Within HSE06 hybrid DFT, Sn2In3Cd6Cu3S14 (#1) is found to have a calculated electronic band gap of 1.7 eV.